Q: What does transition-state theory on r²SCAN+rVV10 (no better than guessing on published processes) give for the initial uptake of bis(ethylcyclopentadienyl)ruthenium after the inhibitor butanethiol (100 Pa; a layer with a one-molecule gap in each cell wherever it stays) on uncovered Cu(111) compared with a SiOCH surrogate, methylated amorphous SiO2 carrying 2.8 Si-bound CH3 and 1.4 OH per nm² (gas-phase precursor at a pressure of 10 Pa) (remark: this method missed its lab check on sticking probabilities; first steps on ideal surfaces, not a film's selectivity; one patch of a glass that a learned potential made; the limits are for a further step that takes 1 s or no time; the slab may have a lower form; this approach missed its lab check on selectivity; uptake on Cu(111) may be too high; uptake on SiOCH may be too high)?
A: The lower bound on the base-10 logarithm of the uptake rate on Cu(111) relative to SiOCH at 150 °C is -4.0 and the upper bound on log10 of the uptake-rate ratio, Cu(111) to SiOCH, at 150 °C is 0.0.